Simulation summary

AlTi2N (P63/mmc), W_i migration by r2SCAN meta-GGA → μ(W) in the lowest-energy state 0.0 μB, relaxation volume in the lowest-energy state 14.8 Å³, minimum W-Al distance in the ground state 2.38 Å, minimum W-Ti distance in the ground state 2.61 Å
Cu (Fm-3m), foreign W atom on the (100) crystal face, (9 -1 1) vicinal slab, no reconstruction, steps ∥ [011], terraces 11.4 Å across, 1 W/7.6 Å of step, W-for-Cu substitution in the surface layer at the step foot by r²SCAN+rVV10 on rescaled PBEsol geometries (remark: relaxed with another moment than this method's) → magnetic moment on the W atom 0.5 μB